First-principles data

We ran PBE+D3 on the (111) surface plane of α-Ge (19.7 Å film with H-terminated surfaces) (remark: doubtful: it includes the strain energy of another functional's geometry) and found that its γ (relative to bulk and molecular H₂) is 0.400 J m-2.
When the (110) surface plane of CdMgS₂ (P4/mmm, No. 123) (8.0 Å slab) is calculated with DFT-PBEsol, the average distance from each atom to its closest neighbor is 2.600 Å, the vertical distance between the film's topmost and bottommost nuclei is 5.532 Å and the separation of the closest pair of atoms is 2.485 Å.
We ran DFT-PBEsol on Ge₂Si₂TiV (F222, No. 22) and found that its mean atomic volume is 14 A^3/atom.
When the (0001) surface plane of α-Al₂O₃ (6.6 Å slab) is calculated with PBE0@PBE, the E_vac − E_VBM is 8.6 eV.